At the PBE level, GaAlP2 [Pmc2_1] (+2.4% strain along [001], no Poisson relaxation) shows a hole conductivity effective mass (directional harmonic mean) of 0.320 m_e, a strain energy of 6.139 meV per atom and a uniaxial stress σ (positive in tension) of 3.910 GPa.